* monoclinic Ca₂MnTaO₆ in P2₁/m, No. 11: DFT (r2SCAN) shear modulus 85 GPa, Young's modulus 216 GPa
* monoclinic ScZr₃N₄ in C2/m, No. 12: DFT (r2SCAN) shear modulus 167 GPa, Young's modulus 410 GPa
* orthorhombic SrSi₆N₈ in Imm2, No. 44: DFT (r2SCAN) shear modulus 109 GPa, Young's modulus 268 GPa
* orthorhombic Gd₂Ni₂Al in Immm, No. 71: DFT (r2SCAN) shear modulus 35 GPa, Young's modulus 92 GPa
* NiAlW2O8 in P1: r2SCAN+U shear modulus 96 GPa, Young's modulus 249 GPa
* monoclinic Sc₂GeTe₄ in C2/m, No. 12: r2SCAN+rVV10 shear modulus 25 GPa, Young's modulus 63 GPa
* hexagonal KGeP in P6₃mc, No. 186: DFT (r2SCAN) shear modulus 28 GPa, Young's modulus 67 GPa
* rhombohedral potassium hexafluoroarsenate(V) in R3̄, No. 148: DFT (r2SCAN) shear modulus 11 GPa, Young's modulus 29 GPa